Crystal & Space group & Case & Method & Result & experiment \\
\hline
CaAuIn & Pnma & - & r2SCAN+rVV10 & B$_{0}$ 68 GPa & - \\
BeIn$_{2}$Se$_{4}$ & I$\bar{4}$2m & (103) face & r2SCAN+rVV10 & ionization potential 6.41 eV & - \\
Zr3SnO8 & P2 & - & DFT (r2SCAN) & volume 12.3 Å3/atom & - \\
BiAlTeO$_{6}$ & P312 & - & DFT-PBEsol & magnetic moment 0.00 Bohr magnetons per atom & - \\
barium metaantimonate & P$\bar{3}$1m & - & hybrid DFT (HSE06) & calculated smallest direct gap 5.01 eV; D$_{calc}$ 5.58 g/cm^3 & - \\
CuIn$_{3}$As$_{2}$Se$_{2}$ & P$\bar{4}$m2 & - & r2SCAN+rVV10 & shear elastic modulus 25 GPa; Young's modulus E 67 GPa & - \\
2H-tungsten telluride & - & - & r2SCAN+D4 & formation energy per atom -0.09 eV per atom & WTe2 (Pmn21): formation enthalpy = -38 kJ/mol (single crystal, 298.15 K, fluorine combustion calorimetry) \\
Cu$_{3}$In$_{3}$O$_{8}$ & P2$_{1}$/c & (010) face & DFT (r2SCAN) & surface formation energy 1.10 J/m^2 & - \\
Li$_{8}$BiSb$_{2}$ & Immm & - & r2SCAN+rVV10 & magnetic moment 0.00 Bohr magnetons per atom & - \\
CaCuSi$_{2}$ & Cmcm & - & DFT (r2SCAN) & surface energy of the most stable facet and termination 0.86 J/m^2; Φ (lowest-energy face, lowest-energy termination) 2.92 eV & - \\
Ba$_{3}$Se$_{2}$O$_{9}$ & P6$_{3}$/mmc & - & hybrid DFT (HSE06) & calculated smallest direct gap 4.10 eV & - \\
NbPd$_{4}$Pt$_{4}$ & I4/mmm & interstitial He (He$_\text{i}$) & DFT (r2SCAN) & single-atom helium binding energy in the host -3.79 eV; excess volume of the cell with one added He atom over the pristine cell 10.0 Å³; M$_{tot}$(host cell + one He atom) − M$_{tot}$(host cell) 0.00 Bohr magnetons & - \\
La$_{2}$CuGe$_{6}$ & Amm2 & (110) face & DFT (r2SCAN) & work function φ 3.58 eV & - \\
CaLaCoNbO$_{6}$ & Pc & - & r2SCAN+U & B$_{0}$ 158 GPa & - \\
K2AgP & Cmcm & - & DFT (r2SCAN) & D$_{calc}$ 3.21 g/cm^3; energy relative to competing phases -42 meV/atom; atomization energy per atom 2.44 eV per atom & - \\
Zr$_{4}$SiN$_{2}$ & Cmcm & (130) face & DFT (r2SCAN) & surface formation energy 1.59 J/m^2 & - \\
Hf2GeSiO8 & I-4 & - & hybrid DFT (HSE06) & calculated smallest direct gap 6.66 eV; D$_{calc}$ 8.10 g/cm^3; energy relative to competing phases 44 meV/atom & - \\
LiSb2(PO4)3 & P21/c & - & r2SCAN+rVV10 & shear elastic modulus 36 GPa; Young's modulus E 88 GPa & - \\
Rb$_{2}$NaZn$_{2}$H$_{5}$C$_{4}$O$_{14}$ & P2$_{1}$/c & - & G0W0 with the Bethe-Salpeter equation (from r2SCAN) & calculated G0W0+BSE optical gap 5.89 eV; G0W0-BSE energy of the first direct exciton 5.89 eV; calculated exciton binding energy E$_{b}$ accounted for in the optical band gap 1.88 eV & - \\
Hf$_{4}$PdCu & P4/mmm & - & DFT (r2SCAN) & shear elastic modulus 51 GPa; Young's modulus E 136 GPa & - \\
Hf$_{4}$Co$_{2}$Cd$_{5}$ & P2/m & - & DFT (r2SCAN) & formation energy per atom -0.14 eV per atom & - \\
rubidium aluminium molybdate & P$\bar{3}$m1 & - & hybrid DFT (HSE06) & calculated smallest direct gap 5.41 eV & - \\
Bi3AsTe3S3 & R3m & - & r2SCAN+rVV10 & formation energy per atom -0.26 eV per atom & - \\
Pt2Sn3 & P63/mmc & (10-10) surface & DFT (r2SCAN) & adsorption energy E$_{ads}$ of O at the r2SCAN level 1.25 eV; r2SCAN E$_{ad}$(CO) -0.91 eV; ΔE(O*) − ΔE(CO*) computed with r2SCAN 2.165 eV & - \\